clean Ru(0001) surface, band of the up-and-down vibration of H bonded to three Ru (mixed with the rock of CH3 bonded to O; one mode per cell) at the reacting site before the step OMe* + H* → MeOH (earlier: MeOH dissociates at a bond to H), supercell cross-section 1.0 nm² / r2SCAN+rVV10 (remark: not checked against measurements) / out-of-plane IR intensity per cell 0.3 km/mol